[r²SCAN+rVV10] Y2Se3 [Fddd], at 600 K: frequency below which heat is carried (50%) = 38 cm-1, frequency below which heat is carried (90%) = 99 cm-1
[HSE06 + spin-orbit coupling] BiOSe [I4/mmm], CB electrons: Seebeck coefficient at 300 K (doping 1e+18 per cm³) = -445 μV/K, Seebeck coefficient at 300 K (doping 1e+19 per cm³) = -254 μV/K, Seebeck coefficient at 300 K (doping 1e+20 per cm³) = -106 μV/K, Seebeck coefficient at 300 K (doping 1e+21 per cm³) = -24 μV/K